Simulation summary

compound; symmetry; system; method; remark; result
Sr3Ga3Ge2SbO14; P321; -; DFT (r2SCAN); doubtful; direction-averaged hole mass mh (harmonic mean) 5.104 mₑ
AuRh; P-6m2; on the lattice of IrRh; HISS; -; wavenumber of the lowest-lying optical phonon at the Brillouin zone centre (negative if imaginary) 128.1 1/cm